NaZnBN2 [I-4m2] was studied in hybrid DFT (HSE06), where its computed lowest direct bandgap equals 3.69 eV, its ρ_calc equals 3.52 g/cm3 and its formation energy ΔEcp relative to the most competing phases equals 254 meV per atom.
Ca3SnH [Pm-3m] was studied in DFT (r2SCAN), where its mean atomic volume equals 24.1 Å³ per atom.
Within r2SCAN+rVV10, Li2TiCl6 [P-31m] is found to have a formation energy of -2.00 eV atom⁻¹.
NbNS [Pmmn] was studied in DFT (r2SCAN), where its splitting between the top two valence bands at the VBM equals 0.37 eV, its closest approach in energy of the next band to the lowest conduction band in the vicinity of the CBM equals 0.17 eV, its closest approach in energy of the top valence band to the next lower band around the VBM equals 0.28 eV, its magnitude of the exchange splitting of the conduction band edge equals 0.00 eV, its absolute VBM offset between spin channels equals 0.00 eV and its averaged effective mass of the heavier carrier type (electron or hole) equals 0.46 m0.
CdSn4Te5 [P3m1] was studied in r2SCAN+rVV10, where its formation energy equals -0.31 eV atom⁻¹.
Within r2SCAN+U, K2MgFeF6 [Immm] (remark: the magnetic order is undecided) is found to have a largest site-resolved magnetic moment of 3.49 μ_B, a Js of 0.00 T and an energy gain of the FM state over the most stable alternative spin configuration of 0.0 meV per magnetic atom.
Na6As2S7 [R3] was studied in GW (G₀W₀@r2SCAN), where its computed bandgap equals 3.72 eV.
Within rev-vdW-DF2, NaSnN [P6_3mc] is found to have a ρ_calc of 4.84 g/cm3 and a formation energy ΔEcp relative to the most competing phases of 19 meV per atom.